Formula	Space group	Method	Result
ScAgAl2	Pnma	DFT (r2SCAN)	abs. cross section per particle volume (small sphere in water, 400–700 nm) 13 μm²/μm³; abs. cross section per particle volume (small sphere in water, 700–1350 nm) 3.3 μm²/μm³
Na2PbRhF8	P2/m	DFT (r2SCAN)	300 K effective density of valence-band states N_V 9.8e+19 cm⁻³; splitting between the top valence band and the next same-spin band 0.06 eV; absolute VBM↑–VBM↓ separation 0.19 eV